First-principles data

Q: What does r²SCAN give for a Si dangling bond (backed by two O and one Si) with added H near the interface of SiO2 on Si(001) (model 2) (0.9 Å into the amorphous SiO2 from interface 1) (remark: one site in one model; this method missed its lab check)?
A: The bond length Si-H (q = 0) is 1.481 Å, the silicon–hydrogen harmonic stretching wavenumber, charge state 0 is 2216 cm⁻¹, the anharmonic Si-H stretch LVM frequency, charge state 0 is 2148 cm⁻¹, the Si-D stretch frequency in the harmonic approximation, charge state 0 is 1594 cm⁻¹ and the anharmonic Si-D stretching frequency, charge state 0 is 1559 cm⁻¹.

Q: What does r²SCAN give for a Si dangling bond (backed by one Ge, one O and one Si) with added H near the interface of HfO2/SiO2 on Si0.75Ge0.25(001) strained to Si (0.6 Å into the Si0.75Ge0.25 from interface 1, the upper (001) face of Si0.75Ge0.25 against SiO2) (remark: one site in one model; this method missed its lab check)?
A: The bond length Si-H (q = 0) is 1.478 Å, the silicon–hydrogen harmonic stretching wavenumber, charge state 0 is 2231 cm⁻¹, the anharmonic Si-H stretch LVM frequency, charge state 0 is 2161 cm⁻¹, the Si-D stretch frequency in the harmonic approximation, charge state 0 is 1605 cm⁻¹ and the anharmonic Si-D stretching frequency, charge state 0 is 1569 cm⁻¹.